Calculated properties

[r2SCAN meta-GGA] hexagonal ScAgO2 (space group #194): volume = 13.9 Å³/atom
[HISS] Sr2Si2As3P (space group C2): volume = 24.7 Å³/atom
[r2SCAN meta-GGA] rhombohedral ordered In0.6Al0.4P0.8Sb0.2 (space group #160), (0001) plane strained biaxially by +1.5%: volume = 25.8 Å³/atom
[MACE-MPA-0 (machine-learned potential)] hexagonal Zr2InN (space group #194): volume = 17.5 Å³/atom